{"formula": "aqueous [RuOF4(OH)]⁻", "case": "octahedral, singlet", "xc": "B3LYP-D4/C-PCM with no outer waters", "d_min(Ru–F) [Å]": 1.920, "Ru–F bond length (max) [Å]": 1.985, "bond distance between ruthenium and the oxo oxygen [Å]": 1.630, "length of the Ru–O(H) bond [Å]": 1.868}